{"formula": "Y4Al3GaO12", "sg": "P-1", "xc": "MACE-MPA-0+D3(BJ) (machine-learned potential)", "shear modulus (Hill average) [GPa]": 108.2, "Young's modulus (Hill average) [GPa]": 273.4, "highest zone-centre vibration of the computed cell [cm⁻¹]": 713.8, "energy of mixing from YGaO3 and YAlO3 in the Pnma structure [meV/atom]": 5.828, "Poisson's ratio (Hill average)": 0.264, "longitudinal speed of sound in a polycrystal [km/s]": 7.821}
{"formula": "VMo", "sg": "P4/nmm", "case": "2/2 SL", "xc": "PET-OMAD-S (machine-learned potential)", "shear modulus (Hill average) [GPa]": 58.63, "Young's modulus (Hill average) [GPa]": 161.1, "Poisson's ratio (Hill average)": 0.374, "longitudinal speed of sound in a polycrystal [km/s]": 5.806, "transverse speed of sound in a polycrystal [km/s]": 2.603, "elastic Debye temperature [K]": 361.9}